Computed values

Task: estimate the PET-MAD-S 1.6 (machine-learned potential) result for Ca<sub>2</sub>YCu<sub>3</sub> intermetallic (P4/mmm) (remark: without LO-TO splitting).
Answer: maximum zone-center phonon frequency (no LO-TO splitting) 186 cm-1

Task: estimate the PBEsol result for Hf2V2CN3 (Pmm2) (remark: without LO-TO splitting).
Answer: maximum zone-center phonon frequency (no LO-TO splitting) 683 cm-1

Task: estimate the r2SCAN+D3(BJ) result for La<sub>2</sub>In<sub>2</sub>Se<sub>5</sub>S (Cm) (remark: without LO-TO splitting).
Answer: maximum zone-center phonon frequency (no LO-TO splitting) 260 cm-1

Q: What does r²SCAN give for barium cobalt gold nitride (Ba<sub>2</sub>CoAuN) (P4/mmm) (at a pressure of 4.5 GPa) (remark: without LO-TO splitting)?
A: The maximum zone-center phonon frequency (no LO-TO splitting) is 832 cm-1.

Q: What does MACE-MPA-0 (machine-learned potential) give for TiGaB (P-6m2) (+1% biaxial strain in the (0001) plane) (remark: without LO-TO splitting)?
A: The maximum zone-center phonon frequency (no LO-TO splitting) is 604 cm-1.

Task: estimate the r²SCAN result for lithium gold bromide (Li<sub>2</sub>AuBr) (Fm-3m) (remark: without LO-TO splitting).
Answer: maximum zone-center phonon frequency (no LO-TO splitting) 210 cm-1

Q: What does r²SCAN give for kesterite Cu<sub>2</sub>ZnGeTe<sub>4</sub> (under biaxial strain of -1.5% in the (001) plane) (remark: without LO-TO splitting)?
A: The maximum zone-center phonon frequency (no LO-TO splitting) is 218 cm-1.

Task: estimate the GAM result for calcium aluminum tantalum oxide (Ca<sub>2</sub>AlTaO<sub>6</sub>) (Fm-3m) (remark: without LO-TO splitting).
Answer: maximum zone-center phonon frequency (no LO-TO splitting) 870 cm-1

Q: What does PBEsol give for cesium gallium sulfide (CsGaS<sub>2</sub>) (R-3m) (remark: without LO-TO splitting)?
A: The maximum zone-center phonon frequency (no LO-TO splitting) is 304 cm-1.

Task: estimate the MACE-MPA-0 (machine-learned potential) result for PbSc<sub>2</sub>GeO<sub>6</sub> (R3) (constrained to the PbSc<sub>2</sub>SnO<sub>6</sub> lattice) (remark: without LO-TO splitting).
Answer: maximum zone-center phonon frequency (no LO-TO splitting) 581 cm-1

Q: What does HSE12 give for BaAu<sub>2</sub>Ga<sub>2</sub> intermetallic (I4/mmm) (+2.25% [001] uniaxial strain, lateral dimensions fixed) (remark: without LO-TO splitting)?
A: The maximum zone-center phonon frequency (no LO-TO splitting) is 158 cm-1.

Task: estimate the r²SCAN result for AlB<sub>4</sub>N<sub>3</sub>P<sub>2</sub> (R3m) (under biaxial strain of -1% in the (0001) plane) (remark: without LO-TO splitting).
Answer: maximum zone-center phonon frequency (no LO-TO splitting) 1116 cm-1

Q: What does PBEsol give for Hf<sub>2</sub>GaBi<sub>3</sub> intermetallic (P-4m2) (at a pressure of 3 GPa) (remark: without LO-TO splitting)?
A: The maximum zone-center phonon frequency (no LO-TO splitting) is 185 cm-1.

Task: estimate the PBEsol result for CsCl-type TiCu (remark: without LO-TO splitting).
Answer: maximum zone-center phonon frequency (no LO-TO splitting) 210 cm-1

Q: What does PBEsol give for YSc2InN4 (P4/mmm) (-1% biaxial strain in the (001) plane) (remark: without LO-TO splitting)?
A: The maximum zone-center phonon frequency (no LO-TO splitting) is 542 cm-1.

Q: What does PBEsol give for cobalt aluminum indium germanide (Co<sub>4</sub>AlIn<sub>2</sub>Ge) (Pmmm) ((001) biaxial strain, ε<sub>∥</sub> = +4.5%, ε<sub>⊥</sub> = 0) (remark: without LO-TO splitting)?
A: The maximum zone-center phonon frequency (no LO-TO splitting) is 248 cm-1.